Simulation summary

compound  system  method  shortest Ru-Ru bond distance [Å]  longest Ru–Ru bond length [Å]  d(Ru–C_ads) [Å]
adsorbate-free Ru(0001)  surface Ru atom (bonded to 9 Ru, and to C of the adsorbate; 0.1 Å above the adsorbate-free surface's top heavy atom) beside intact adsorbed CO2, surface coverage 0.99 nm⁻²  r2SCAN+rVV10  2.62  2.75  2.08